[TM] Fe2CsP2 (space group I4/mmm): D(E) averaged from about 0.4 eV below to about 0.4 eV above EF = 0.882 states/eV per atom
[r2SCAN] Cu4Ba2GeSb3 (space group P-4m2), neutral vacant copper site (site 3 of 3), 30-atom cell: D(E) averaged from about 0.4 eV below to about 0.4 eV above EF = 0.370 states/eV per atom